Simulation summary

compound  symmetry  case  method  result
germanium selenide (GeSe)  -  two-dimensional (2D) nanosheet, +0.75% biaxial strain in its plane  PBE  hole mass (harmonic mean over directions) 0.230 m_e; energy relative to the unstrained cell 0.457 meV/atom; mean in-plane stress, positive in tension 0.378 N/m
In2Ga5AlN8  Cm  +3% biaxial strain in the (100) plane  PBEsol  hole mass (harmonic mean over directions) 0.368 m_e; energy relative to the unstrained cell 23.16 meV/atom; mean in-plane stress, positive in tension 9.794 GPa
Ge8SSe7  #6  -  rev-vdW-DF2  hole mass (harmonic mean over directions) 0.407 m_e
Ga2BAl3N6  P31m  +2% biaxial strain in the (0001) plane  revPBE  hole mass (harmonic mean over directions) 0.637 m_e